First-principles data

| formula | case | theory | remark | result |
|---|---|---|---|---|
| W(CO)6 adsorbed on bare hexagonal La2O3(0001) | coverage 0.83 per nm², intact | ωB97M-V//r²SCAN+rVV10 | not checked against measurements | adsorbate binding energy Eb (more negative = stronger binding) -1.05 eV |
| SiH₃N(CH₃)₂/Si-terminated NbSi₂(101̄2) with an I precoverage of 5.2 nm⁻² | slab cell with a surface area of 1.53 nm² | optB88-vdW//rev-vdW-DF2 | the same calculation in rev-vdW-DF2 missed its lab check on clean surfaces; an adsorbed state may be short-lived | adsorption energy ΔE_ads (exothermic negative) -0.79 eV |
| Al(CH3CH(CH2)CH3)3 adsorbed on Al/Ni-terminated NiAl(110) precovered with 1.2 iPr-amd per nm² | 1.64 nm² cell, iPr-amd: N,N'-diisopropylacetamidinate | optB88-vdW//rev-vdW-DF2 | the same calculation in rev-vdW-DF2 missed its lab check on clean surfaces; it may split as it lands | adsorption energy ΔE_ads (exothermic negative) -0.85 eV |
| atomic Cl adsorbed on Si-terminated C54-TiSi2(111) precovered with 5.9 I per nm² | slab cell with a surface area of 1.36 nm² | optB88-vdW//rev-vdW-DF2 | the same calculation in rev-vdW-DF2 missed its lab check on clean surfaces; the surface itself rearranges; the layer has a lower arrangement that the search missed | adsorption energy ΔE_ads (exothermic negative) -3.20 eV; coverage-induced change in adsorption energy from the clean surface (positive if weaker) 0.05 eV |
| H₂O adsorbed on the Ir(111) surface with 1.9 preadsorbed Cp ligands per nm² | slab cell with a surface area of 1.61 nm² | optB88-vdW//rev-vdW-DF2 | the same calculation in rev-vdW-DF2 missed its lab check on clean surfaces; the layer rearranges into a lower form than its reference | adsorption energy ΔE_ads (exothermic negative) -0.41 eV |
| SiH2(NHtBu)2 adsorbed on hydroxylated bixbyite In2O3(111), with 3.4 bridging OH per nm² | intact molecule, surface coverage 0.56 nm^-2 | rev-vdW-DF2//r²SCAN+rVV10 | not checked against measurements; at best metastable, as a reacted form is lower in r2SCAN+rVV10 | adsorbate binding energy Eb (more negative = stronger binding) -1.39 eV |
| CO₂ on the (101) surface of α-cristobalite SiO₂ carrying 4.9 F atoms per nm² | intact molecule, surface coverage 0.61 nm^-2 | rev-vdW-DF2//r²SCAN+rVV10 | not checked against measurements | adsorbate binding energy Eb (more negative = stronger binding) -0.18 eV |
| Ni(CO)4 adsorbed on Ni-terminated δ-Ni2Si(100) (axes b < a < c) precovered with 2.9 N(CH3)2 per nm² | 1.05 nm² cell | rev-vdW-DF2 | this method missed its lab check on clean surfaces; the layer rearranges into a higher form than its reference, and a lower one may exist; an adsorbed state may be short-lived; it may split as it lands | adsorption energy ΔE_ads (exothermic negative) -1.67 eV; coverage-induced change in adsorption energy from the clean surface (positive if weaker) 0.36 eV |
| chd adsorbed on Ru(0001) precovered with 1.3 hfac per nm² | 1.59 nm² cell, chd: 1,3-cyclohexadiene, hfac: hexafluoroacetylacetonate | RPBE//rev-vdW-DF2 | the same calculation in rev-vdW-DF2 missed its lab check on clean surfaces | adsorption energy ΔE_ads (exothermic negative) -0.80 eV |
| ZnEt2 adsorbed on fluorinated bixbyite Y2O3(111), with 9.3 F per nm² | intact molecule, surface coverage 0.52 nm^-2 | rev-vdW-DF2//r²SCAN+rVV10 | not checked against measurements; one of several forms of this termination | adsorbate binding energy Eb (more negative = stronger binding) -0.65 eV |
| CH3F adsorbed on Si-terminated Mo5Si3(110) | - | r²SCAN+rVV10//rev-vdW-DF2 | the same calculation in rev-vdW-DF2 missed its lab check | adsorption energy ΔE_ads (exothermic negative) -0.27 eV; formation energy relative to CH₄(g), HF(g) and H₂(g) 0.93 eV |
| Sn(NMe2)4 adsorbed on θ-TaN(0001), with a full layer of NH in the places of the next N | intact molecule, surface coverage 1.12 nm^-2 | rev-vdW-DF2 | not checked against measurements; an idealized termination | adsorbate binding energy Eb (more negative = stronger binding) -0.77 eV |
| atomic Cl adsorbed on Ni/Si-terminated NiSi(111) precovered with 1.3 iPr-amd per nm² | 1.54 nm² cell, iPr-amd: N,N'-diisopropylacetamidinate | r²SCAN+rVV10//rev-vdW-DF2 | the same calculation in rev-vdW-DF2 missed its lab check on clean surfaces | adsorption energy ΔE_ads (exothermic negative) -4.03 eV |
| atomic Cl adsorbed on Si-terminated IrSi(011) (axes b < a < c) precovered with 5.1 F per nm² | slab cell with a surface area of 1.57 nm² | optB88-vdW//rev-vdW-DF2 | the same calculation in rev-vdW-DF2 missed its lab check on clean surfaces | adsorption energy ΔE_ads (exothermic negative) -2.83 eV; coverage-induced change in adsorption energy from the clean surface (positive if weaker) 0.77 eV |
| Ru(EtCp)2 adsorbed on fluorinated anatase TiO2(101), with 5.2 terminal F and 5.2 bridging F per nm² | coverage 0.86 per nm², intact | r²SCAN+rVV10 | not checked against measurements; the gap nearly closes, so it's sensitive to the cell and method | adsorbate binding energy Eb (more negative = stronger binding) -1.23 eV |
| Al(C₂H₅)₃* on F-precovered Al-terminated γ-TiAl(110) (17.5 F per nm²) | slab cell with a surface area of 1.37 nm² | optB88-vdW//rev-vdW-DF2 | the same calculation in rev-vdW-DF2 missed its lab check on clean surfaces; the surface itself rearranges; the layer has a lower arrangement that the search missed; the search may have missed a lower arrangement of the layer; may include a further rebuilding of the surface | adsorption energy ΔE_ads (exothermic negative) -1.43 eV |
| C₂H₆ on clean Ta(110) | intact molecule, surface coverage 0.81 nm^-2 | rev-vdW-DF2 | the same calculation in r2SCAN+rVV10 missed its lab check | adsorbate binding energy Eb (more negative = stronger binding) -0.20 eV |
| atomic F on Si-terminated tetragonal MoSi₂(112) with 16.9 F per nm² preadsorbed | slab cell with a surface area of 1.24 nm² | r²SCAN+rVV10//rev-vdW-DF2 | the same calculation in rev-vdW-DF2 missed its lab check on clean surfaces; the surface itself rearranges; the layer has a lower arrangement that the search missed; may include a further rebuilding of the surface | adsorption energy ΔE_ads (exothermic negative) -4.52 eV; coverage-induced change in adsorption energy from the clean surface (positive if weaker) 1.03 eV |
| atomic F adsorbed on Ru/Si-terminated CsCl-type RuSi(110) precovered with 14.4 F per nm² | slab cell with a surface area of 0.97 nm² | r²SCAN+rVV10//rev-vdW-DF2 | the same calculation in rev-vdW-DF2 missed its lab check on clean surfaces; the surface itself rearranges; the layer rearranges into a lower form than its reference; an adsorbed state may be short-lived; the layer has a lower arrangement that the search missed; the search may have missed a lower arrangement of the layer; may include a further rebuilding of the surface; the layer is metastable | adsorption energy ΔE_ads (exothermic negative) -4.24 eV |
| AlH(CH3)2 adsorbed on Al/Rh-terminated RhAl(110) precovered with 5.9 Cl per nm² | 1.01 nm² cell | r²SCAN+rVV10//rev-vdW-DF2 | the same calculation in rev-vdW-DF2 missed its lab check on clean surfaces; a bond is so stretched that an adsorbate may be little more than its pieces; the layer rearranges into a higher form than its reference, and a lower one may exist; it may split as it lands | adsorption energy ΔE_ads (exothermic negative) -2.55 eV; coverage-induced change in adsorption energy from the clean surface (positive if weaker) 0.17 eV |
| CoCp(CO)2 adsorbed on Si-terminated CoSi2(111) precovered with 6.1 Co per nm² | slab cell with a surface area of 1.49 nm² | RPBE//rev-vdW-DF2 | the same calculation in rev-vdW-DF2 missed its lab check on clean surfaces; an adsorbed state may be short-lived; it may split as it lands | adsorption energy ΔE_ads (exothermic negative) -1.33 eV; coverage-induced change in adsorption energy from the clean surface (positive if weaker) -1.38 eV |
| Al(CH₃)₂Cl adsorbed on a RuAl(100) slab, Al-terminated and precovered with 2.5 EtCp per nm² | slab cell with a surface area of 1.61 nm² | r²SCAN+rVV10//rev-vdW-DF2 | the same calculation in rev-vdW-DF2 missed its lab check on clean surfaces; the search may have missed a lower arrangement of the layer | adsorption energy ΔE_ads (exothermic negative) -1.15 eV |
| Al(CH3)3 adsorbed on Mo(321) precovered with 3.0 (CH3)3CN per nm² | 1.67 nm² cell | rev-vdW-DF2 | this method missed its lab check on clean surfaces; it may split as it lands; the layer has a lower arrangement that the search missed; the search may have missed a lower arrangement of the layer | adsorption energy ΔE_ads (exothermic negative) -1.13 eV |
| Si(100)-(2×1) with one F on each dimer atom and adsorbed RuO₄ | intact molecule, surface coverage 0.85 nm^-2 | ωB97M-V//r²SCAN+rVV10 | not checked against measurements; at best metastable, as a reacted form is lower in r2SCAN+rVV10 | adsorbate binding energy Eb (more negative = stronger binding) -0.53 eV |